Simulation summary

## rhombohedral CsOsF6 (R-3m, No. 166), strained +1.2% in shear between [1-100] and [11-20]
HSE12s results
computed energy gap: 4.34 eV

## orthorhombic Cd2AlPO2 (Cmc2_1, No. 36)
GGA-PBEsol results
computed energy gap: 0.57 eV